First-principles data

[r2SCAN] HfO₂ in the polar orthorhombic Pca2_1 structure with Y replacing 12.5% and Si replacing 6.25% of the cations, charge-balanced by vacancies on 3.12% of the O sites, cell and ions relaxed to zero stress, single Hf₂₆Y₄Si₂O₆₂ SQS cell, single-domain state, 1 along the long axis, 3 along P measured from the fluorite phase (remark: not checked against measurements; the polar phase is strongly distorted; functionals disagree widely): piezoelectric strain coefficient d33 = -5.1 pm/V, piezoelectric strain coefficient d33,f of a laterally clamped film, along c = -7.99 pm/V
[PBE0-D3(BJ)//ωB97X-D3(BJ)] process CH₂SH(g) + e⁻ → HSCH(g) + H⁺(g) + 2e⁻, parent molecule: sulfanylmethyl radical (remark: not checked against measurements): thermochemical threshold Eth(0 K) = 17.50 eV